According to PBE0-D3(BJ)//ωB97X-D3(BJ), the electron-induced loss of a singly charged fluorine cation from gas-phase MgFCl leaving neutral MgCl and 2 free electrons (remark: not checked against measurements) has a thermodynamic threshold energy at 0 K of 23.15 eV.
At the B2GP-PLYP-D3(BJ)//ωB97X-D3(BJ) level, the gas-phase dissociative ionization e⁻ + Sn(nBu)Cl3 → Sn(nBu)Cl2 + Cl⁺ + 2 e⁻ (remark: not checked against measurements) shows a thermodynamic threshold energy at 0 K of 16.62 eV.
At the r²SCAN level, a Ga atom (bonded to 4 O; 3.76 Å from the defect) at an O vacancy (charge 0; the missing O was bonded to 1 In and 2 Ga; nearest metals Ga at 1.7 Å, In at 1.9 Å, Ga at 2.4 Å, In at 3.3 Å and Ga at 3.4 Å) in melt-quenched amorphous InGaZnO$_4$ (quench rate 3 K/ps) (remark: not checked against measurements; a learned potential made the glass; with the core hole its sign may differ) shows an initial-state Ga 1s core-level binding energy shift relative to the Ga average in the defect-free film of 0.03 eV and an initial-state Ga 1s core-level binding energy shift relative to the same atom in the defect-free structure of 0.06 eV.
At the harmonic transition-state theory on rev-vdW-DF2 level, CH$_2$CHCHCH(ads) → CHCHCHCH(ads) + H(ads) on the Mo(110) surface (remark: this method missed its lab check on barriers) shows a log10 k$_{fwd}$ (s⁻¹) at 200 °C of 11.1, a log10 k$_{fwd}$ (s⁻¹) at 300 °C of 11.5, a log10 k$_{fwd}$ (s⁻¹) at 400 °C of 11.8 and a lg(k$_{rev}$/s⁻¹) at 300 °C, site-normalised, unit coverages of 5.0.
According to r²SCAN, a Fe interstitial defect in bixbyite indium sesquioxide in Ia$\bar{3}$, #206 (most stable configuration on the diffusion path) (remark: the supercell may bias an open shell's anisotropy; not checked against measurements) has an algebraically smallest eigenvalue of P$_{ij}$, the elastic dipole tensor, in the +3 charge state with E$_F$ at the valence-band edge (positive if the crystal expands) of 10.0 eV, an elastic dipole P$_{mid}$ (intermediate eigenvalue, positive for outward expansion of the crystal), charge +3, E$_F$ = VBM of 10.0 eV and a most positive principal value of the elastic dipole tensor for charge state +3, Fermi level pinned at the VBM (positive for an expansive defect) of 17.2 eV.
According to CCSD(T)//ωB97X-D3(BJ), the gas-phase dissociative ionization e⁻ + AlCpCl → AlCl⁺ + Cp + 2 e⁻ (remark: not checked against measurements) has a thermodynamic threshold energy at 0 K of 10.79 eV.
According to r2SCAN+rVV10, a short-circuited Ag(001)/BaTiO$_3$(001)/Ag(001) capacitor with a tetragonal P4mm film (17 cation planes thick, ending in TiO2, fcc Ag strained to fit the film, abrupt single-domain model) (remark: not checked against measurements; sensitive to the k-mesh; sensitive to spin; carriers spilled into the film in r2SCAN+rVV10, so barriers and fields reflect a pinned band edge, not the interface) has an out-of-plane electric field E$_{film}$ (negative if opposed to the polarization P) of -0.2 MV/cm.
At the RPBE//r2SCAN+rVV10 level, the etch step *IrF + *F → IrF2(g) (the Ir is an adatom, and takes F from the terrace) on Ir(111) with 3.9 F per nm² on its terrace (1.02 nm² cell) (remark: not checked against measurements; a higher saddle may lie on the way; the open-shell product is less sure) shows an overall activation energy with desorption included, taken as the largest climb from any state to a later one of 3.14 eV.
At the ωB97M-V//PBE0-D3(BJ) level, gaseous PbH2 shows a ground-state spin multiplicity of 1.
According to RPBE at r2SCAN's lattice, a Si–N defect pair (Si$_{\mathrm{Hf}}$–N$_{\mathrm{i}}$) in monoclinic hafnium dioxide (defect charge +3, C1 point symmetry) has an interatomic distance d_N–O from the defect N, averaged over 2 adjacent O atoms of 1.382 Å and an interatomic distance d_Si–O from the defect Si, averaged over 3 adjacent O atoms of 1.741 Å.
At the transition-state theory on ωB97M(2)//PBE0-D3(BJ) level, the gas-phase reaction MoEt4 → MoHEt3 + C2H4 (remark: not checked against measurements; the saddle lies below the separated products) shows a lg(k∞/s⁻¹) at T = 200 °C of -2.5, a lg(k∞/s⁻¹) at T = 300 °C of 0.1 and a lg(k∞/s⁻¹) at T = 400 °C of 1.9.
According to ωB97X-D3(BJ), the transition state of the gas-phase reaction Mo(CO)5 + B(OH)(OSiH3)2 → MoH(OB(OSiH3)2)(CO)5 (singlet path; second reactant: a molecular model of boron's hydroxyl; surface modeled: silica) has an absolute frequency of the imaginary mode of 1234 1/cm, an additional inter-reactant C–H bond distance of 1.68 Å, a C–H Mayer BO (additional inter-reactant bond) of 0.21 and a total Hirshfeld charge of the reactant 1 fragment of 0.26 e.